Calculated properties

We ran transition-state theory on ωB97M-V//r2SCAN+rVV10 on the reaction Mo(cht)(CO)2* + H2 → Mo(cht)(CO)2(H2) (which leaves the surface) on Mo(cht)(CO)$_{2}$*-decorated amorphous HfO$_{2}$ (6.7 OH per nm²), made by Mo(cht)(CO)$_{3}$ → Mo(cht)(CO)$_{2}$* + CO (A = 1.19 nm², P = 10 Pa) (remark: not checked against measurements; one patch of a glass that a learned potential made; the precursor's own reaction is doubtful; the reference surface relaxed to a lower form; the surface rearranged as it relaxed) and found that its Arrhenius desorption energy E$_{des}$ of the gaseous product, T = 250 °C is 0.96 eV and its log10[k$_{des}$(product) (s⁻¹)] at 250 °C is 8.5.
When the reaction CH3S* + H2O → MeSH + OH* at a full inhibitor layer of methanethiol (bound by MeSH → CH3S* + ½ H2; 6.3 per nm²) on bare Ru(0001) surface (A = 1.57 nm², P = 10 Pa) is calculated with transition-state theory on r2SCAN+rVV10 (remark: this method missed its lab check on layers' densities and losses), the Arrhenius desorption energy E$_{des}$ of the gaseous product, T = 250 °C is 1.10 eV, the lg(A/s⁻¹), desorption of the gaseous product, T = 250 °C is 17.4 and the log10[k$_{des}$(product) (s⁻¹)] at 250 °C is 6.7.
When the reaction Ru(tmm)(CO)3 → Ru(tmm)(CO)2* + CO (Ru(tmm)(CO)3 = tricarbonyl(trimethylenemethane)ruthenium) on rutile SnO$_{2}$(110) bearing 4.7 on-top (terminal) OH and 4.7 bridging OH per square nanometre (A = 1.29 nm², P = 10 Pa) is calculated with transition-state theory on rev-vdW-DF2//r2SCAN+rVV10 (remark: not checked against measurements; sensitive to the slab's thickness; with estimated vibrations), the Arrhenius desorption energy E$_{des}$ of the gaseous product, T = 250 °C is 0.15 eV and the log10[k$_{des}$(product) (s⁻¹)] at 250 °C is 11.7.
We ran transition-state theory on rev-vdW-DF2//r2SCAN+rVV10 on the reaction [C6H6N]* + HfCl4 → Cl* + [C6H6N]HfCl3 at a full inhibitor layer of aniline (bound by aniline → C6H6N* + ½ H2; 3.0 per nm²) on bare Rh(111) surface (A = 0.99 nm², P = 10 Pa) (remark: not checked against measurements; its electronic state is in doubt; r2SCAN+rVV10's magnetism here may be an artefact; the separated products may be too high; with estimated vibrations) and found that its Arrhenius desorption energy E$_{des}$ of the gaseous product, T = 250 °C is 1.38 eV and its log10[k$_{des}$(product) (s⁻¹)] at 250 °C is 5.6.
When the reaction Si-H* + Ru(EtCp)2 → Si-Ru(EtCp)* + EtCpH (Ru(EtCp)2 = bis(ethylcyclopentadienyl)ruthenium) at a full inhibitor layer of butanethiol (bound by BuSH + NH2* → C4H9S* + NH3; 3.4 per nm²), less one molecule per cell, on 2×1 reconstruction of Si(100) with one NH$_{2}$ and one H coadsorbed on each dimer and NH$_{2}$ at the same end of every dimer in a row (A = 1.18 nm², P = 10 Pa) is calculated with transition-state theory on optB88-vdW//r2SCAN+rVV10 (remark: not checked against measurements; its electronic state is in doubt; the separated products may be too high; with estimated vibrations), the Arrhenius desorption energy E$_{des}$ of the gaseous product, T = 250 °C is 1.33 eV and the log10[k$_{des}$(product) (s⁻¹)] at 250 °C is 8.2.
We ran transition-state theory on ωB97M-V//r2SCAN+rVV10 on the reaction Ru(PhEt)(Et-chd) → Ru(PhEt)* + Et-chd (Ru(PhEt)(Et-chd) = (1-ethyl-1,4-cyclohexadiene)(ethylbenzene)ruthenium) on amorphous Al2O3 with 7.2 F per nm² (1.11 nm² cell, gas at 10 Pa) (remark: not checked against measurements; one patch of a glass that a learned potential made; the slab has a lower form) and found that its Arrhenius desorption energy E$_{des}$ of the gaseous product, T = 250 °C is 0.44 eV and its log10[k$_{des}$(product) (s⁻¹)] at 250 °C is 12.1.
We ran transition-state theory on optB88-vdW//r2SCAN+rVV10 on the reaction Ru(acac)(CO)2* + H2 → RuH(CO)2* + Hacac on amorphous Ta2O5 with 4.7 OH per nm², carrying the product of O-H* + Ru(acac)2(CO)2 → O-Ru(acac)(CO)2* + Hacac (1.27 nm² cell, gas at 10 Pa) (remark: not checked against measurements; one patch of a glass that a learned potential made; the precursor's own reaction is doubtful; the reference surface relaxed to a lower form; the slab has a lower form) and found that its Arrhenius desorption energy E$_{des}$ of the gaseous product, T = 250 °C is 0.66 eV and its log10[k$_{des}$(product) (s⁻¹)] at 250 °C is 11.7.
We ran transition-state theory on r2SCAN+rVV10 on the reaction N-H* + Hf(NEtMe)4 → N-Hf(NEtMe)3* + HNEtMe (Hf(NEtMe)4 = tetrakis(ethylmethylamido)hafnium) on a-Si$_{3}$N$_{4}$ with 4.3 F/nm² and 4.3 NH/nm² (A = 1.16 nm², P = 10 Pa) (remark: not checked against measurements; its edge-sharing tetrahedra may be unusually reactive; one patch of a glass that a learned potential made; the slab has a lower form; with estimated vibrations) and found that its Arrhenius desorption energy E$_{des}$ of the gaseous product, T = 250 °C is 0.54 eV, its lg(A/s⁻¹), desorption of the gaseous product, T = 250 °C is 13.5 and its log10[k$_{des}$(product) (s⁻¹)] at 250 °C is 8.3.
We ran transition-state theory on rev-vdW-DF2//r2SCAN+rVV10 on the reaction Ru(tmm)(CO)3 → C7H5O3Ru* + H* (by C-H scission, and then H2O leaves to the gas; Ru(tmm)(CO)3 = tricarbonyl(trimethylenemethane)ruthenium) at a full inhibitor layer of (dimethylamino)trimethylsilane (bound by SiMe3(NMe2) + H* → SiC3H9* + C2H7N; 2.8 per nm²) on wurtzite CoO(0001) with 5.7 bridging OH per nm² (a model of cobalt's native oxide) (1.40 nm² cell, gas at 10 Pa) (remark: not checked against measurements; this method nearly closes the oxide's gap; with estimated vibrations) and found that its Arrhenius desorption energy E$_{des}$ of the gaseous product, T = 250 °C is 1.06 eV and its log10[k$_{des}$(product) (s⁻¹)] at 250 °C is 6.6.
When the reaction Mo(PhEt)2 → Mo(PhEt)* + PhEt (with further changes of bonds; Mo(PhEt)2 = bis(ethylbenzene)molybdenum) on SiO$_{2}$ (amorphous, dried, strained exposed Si, 1.4 free OH/nm²) (A = 1.45 nm², P = 10 Pa) is calculated with transition-state theory on HSE06-D3(BJ)//r2SCAN+rVV10 (remark: not checked against measurements; one patch of a glass that a learned potential made; other bonds change too; the slab has a lower form), the Arrhenius desorption energy E$_{des}$ of the gaseous product, T = 250 °C is 0.67 eV and the log10[k$_{des}$(product) (s⁻¹)] at 250 °C is 11.7.
We ran transition-state theory on r2SCAN+rVV10 on the reaction C8H20NSi* + H2 → SiMe2(nBu)(NMe2) + H* at a full inhibitor layer of butyl(dimethylamino)dimethylsilane (bound by SiMe2(nBu)(NMe2) → SiC8H20N* + ½ H2; 2.0 per nm²) on bare W(110) (1.48 nm² cell, gas at 10 Pa) (remark: this method missed its lab check on layers' densities and losses) and found that its Arrhenius desorption energy E$_{des}$ of the gaseous product, T = 250 °C is 0.79 eV, its lg(A/s⁻¹), desorption of the gaseous product, T = 250 °C is 19.8 and its log10[k$_{des}$(product) (s⁻¹)] at 250 °C is 12.3.
We ran transition-state theory on rev-vdW-DF2//r2SCAN+rVV10 on the reaction [C2H5S]* + Mo(CO)6 → [C2H5S]Mo(CO)5* + CO at a full inhibitor layer of diethyl sulfide (bound by Et2S → C2H5S* + C2H5*; 2.6 per nm²) on bare Mo(110) surface (A = 1.54 nm², P = 10 Pa) (remark: not checked against measurements; with estimated vibrations) and found that its Arrhenius desorption energy E$_{des}$ of the gaseous product, T = 250 °C is 0.89 eV and its log10[k$_{des}$(product) (s⁻¹)] at 250 °C is 10.4.
We ran transition-state theory on rev-vdW-DF2//r2SCAN+rVV10 on the reaction [C8H17O3P]H* + MoCl5 → [C8H17O3P]MoCl4* + HCl at a full inhibitor layer of octylphosphonic acid (bound by OctPO3H2 → PC8H18O3* + ½ H2; 5.0 per nm²) on clean TiN(100) (A = 1.78 nm², P = 10 Pa) (remark: not checked against measurements; with estimated vibrations) and found that its Arrhenius desorption energy E$_{des}$ of the gaseous product, T = 400 °C is 0.53 eV and its log10[k$_{des}$(product) (s⁻¹)] at 400 °C is 12.7.
When the reaction Ru(dmpd)* + H2 → RuH* + Hdmpd on AlN(0001), with NH2 on three in four of the top Al atoms and NH3 on the rest, carrying the product of N-H* + Ru(dmpd)2 → N-Ru(dmpd)* + Hdmpd (A = 1.00 nm², P = 10 Pa) is calculated with transition-state theory on optB88-vdW//r2SCAN+rVV10 (remark: not checked against measurements; a structure isn't fully relaxed; the polar slab has an unscreened field; the precursor's own reaction is doubtful; the reference surface relaxed to a lower form), the Arrhenius desorption energy E$_{des}$ of the gaseous product, T = 250 °C is 2.59 eV and the log10[k$_{des}$(product) (s⁻¹)] at 250 °C is -5.6.
We ran transition-state theory on HSE06-D3(BJ)//r2SCAN+rVV10 on the reaction Ru(CO)3(tmm·H)* + H2 → Ru(CO)2(tmm·H)(H2)* + CO on amorphous MoO3 with 4.1 OH per nm² (a model of molybdenum's native oxide), carrying the product of O-H* + Ru(tmm)(CO)3 → O-Ru(CO)3(tmm·H)* (A = 1.46 nm², P = 10 Pa) (remark: not checked against measurements; one patch of a glass that a learned potential made; with estimated vibrations) and found that its Arrhenius desorption energy E$_{des}$ of the gaseous product, T = 250 °C is 0.27 eV and its log10[k$_{des}$(product) (s⁻¹)] at 250 °C is 11.1.
When the reaction MoOF3* + H2 → MoHOF2* + HF on product state of O-H* + MoOF$_{4}$ → O-MoOF$_{3}$* + HF on hydroxylated monoclinic ZrO$_{2}$(-111) (4.5 bridging OH nm⁻²) (A = 1.33 nm², P = 10 Pa) is calculated with transition-state theory on rev-vdW-DF2//r2SCAN+rVV10 (remark: not checked against measurements), the Arrhenius desorption energy E$_{des}$ of the gaseous product, T = 250 °C is 0.32 eV and the log10[k$_{des}$(product) (s⁻¹)] at 250 °C is 12.1.